Task: estimate the r²SCAN result for oxygen vacancy, low-density amorphous InGaZnO$_{4}$, 5.53 g/cc (structure 7, 168 atoms per cell, E$_{F}$ = E$_{C}$, μ = ½E(O$_{2}$)) (remark: a learned potential made the glass; not checked against measurements).
Answer: formation energy at the most stable site in charge state +2 1.96 eV

Task: estimate the rev-vdW-DF2//r2SCAN+rVV10 result for RuO4 adsorbed on a full inhibitor layer of butylphosphonic acid (bound by BuPO3H2 + OH* → PC4H10O3* + H2O; 0.7 per nm²) on methylated amorphous SiO2 (a model of SiOCH), with 2.8 Si-CH3 and 1.4 OH per nm² (1.45 nm² cell) (remark: not checked against measurements; one patch of a glass that a learned potential made; the slab may have a lower form).
Answer: adsorption energy for molecular (undissociated) adsorption, negative if favorable -0.32 eV